{"compound": "SiSn", "space_group": "P6_3mc, No. 186", "method": "SCAN", "remark": "doubtful: it includes the strain energy of another functional's geometry", "structural energy difference relative to the P-3m1 form [meV per atom]": -20.08}